DFT results

monoclinic SnC8Si (Cm, monoclinic); DFT (PBE); E_form 0.80 eV atom⁻¹
tetragonal PtHg3Se3Te (P4/mmm, tetragonal); PET-MAD-S 1.6 (machine-learned potential); E_form 0.01 eV atom⁻¹
rhombohedral ReSTe (R3m, rhombohedral); PBE+D3(BJ); E_form -0.10 eV atom⁻¹
tetragonal CoNiZnSn (P4mm, tetragonal); rSCAN (remark: doubtful: it includes the strain energy of another functional's geometry); E_form 0.03 eV atom⁻¹
rhombohedral Ti2VTa2C5 (R-3m, rhombohedral); DFT (PBEsol); E_form -0.76 eV atom⁻¹
δ-molybdenum mononitride (P63mc, hexagonal); DFT-LDA (remark: doubtful: it includes the strain energy of another functional's geometry); E_form -0.86 eV atom⁻¹; vs expt.: MoN (phase not stated): formation enthalpy = -70 kJ/mol
rhombohedral Bi2PtSnO6 (R-3, rhombohedral); SevenNet-0 (machine-learned potential); E_form -1.02 eV atom⁻¹
tetragonal ScGeInTe4 (I-4m2, tetragonal); PET-MAD-S 1.6 (machine-learned potential); E_form -0.53 eV atom⁻¹
hexagonal Mg2Dy (P63/mmc, hexagonal); DFT (PBEsol); E_form 0.02 eV atom⁻¹
Pt5TlAs (P4/mmm); DFT (PBE); E_form -0.13 eV atom⁻¹
trigonal ZrNb2N3 (P-3m1, trigonal); PW91; E_form -1.29 eV atom⁻¹
hexagonal W3HfS8 (P-6m2, hexagonal); PBE+D3(BJ); E_form -1.03 eV atom⁻¹
monoclinic NbPt3SSe7 (Pm, monoclinic); PBE+D3(BJ); E_form -0.44 eV atom⁻¹
Mn3HgOF6 (P63mc); PBE+U; E_form -2.41 eV atom⁻¹
monoclinic ScYTa2O8 (C2, monoclinic); SevenNet-l3i5 (machine-learned potential); E_form -3.18 eV atom⁻¹
monoclinic In4Al2As5Sb (Cm, monoclinic); DFT (PBEsol); E_form -0.24 eV atom⁻¹
monoclinic In3Ga4AlN8 (Pm, monoclinic); DFT (PBE); E_form -0.29 eV atom⁻¹
WVS4 (P-3m1); optB86b-vdW (remark: doubtful: it includes the strain energy of another functional's geometry); E_form -1.02 eV atom⁻¹
inverse Heusler Mn2CoSi; DFT (PBEsol) (remark: doubtful: it includes the strain energy of another functional's geometry); E_form -0.39 eV atom⁻¹
cubic GaAlP2 (F-43m, cubic); MACE-MPA-0 (machine-learned potential); E_form -0.53 eV atom⁻¹
rhombohedral KLiTaNbO6 (R3, rhombohedral); MACE-MPA-0 (machine-learned potential); E_form -2.68 eV atom⁻¹
monoclinic Na2LiAs3S6 (P2/m, monoclinic); DFT (PBEsol) (remark: doubtful: it includes the strain energy of another functional's geometry); E_form -0.45 eV atom⁻¹
cubic Mg2TlGa (F-43m, cubic); DFT (r2SCAN); E_form 0.11 eV atom⁻¹
monoclinic Zn4SSeTe2 (Pm, monoclinic); SevenNet-0 (machine-learned potential); E_form -0.58 eV atom⁻¹
trigonal CdHgSeTe (P3m1, trigonal); DFT-LDA (remark: doubtful: it includes the strain energy of another functional's geometry); E_form -0.25 eV atom⁻¹
tetragonal Zn4ZrN2As2 (P4/mmm, tetragonal); MACE-MPA-0 (machine-learned potential); E_form -0.26 eV atom⁻¹
trigonal Sc8Se3Te (P3m1, trigonal); r2SCAN+D3(BJ); E_form -1.06 eV atom⁻¹
orthorhombic tantalum disilicide (Fddd, orthorhombic); SCAN (remark: doubtful: it includes the strain energy of another functional's geometry); E_form -0.38 eV atom⁻¹; vs expt.: TaSi2 (P6222): formation enthalpy = -27.9 kcal/mol (298 K)
rhombohedral Sb4SeTe5 (R-3m, rhombohedral); rev-vdW-DF2; E_form -0.16 eV atom⁻¹
monoclinic In3As2Sb (Pm, monoclinic); DFT (r2SCAN); E_form -0.32 eV atom⁻¹
tetragonal PbSnZr2O6 (P4/mmm, tetragonal); DFT (r2SCAN) (remark: doubtful: it includes the strain energy of another functional's geometry); E_form -2.61 eV atom⁻¹
rhombohedral In2CTe (R-3m, rhombohedral); PET-OMAD-S (machine-learned potential); E_form 0.61 eV atom⁻¹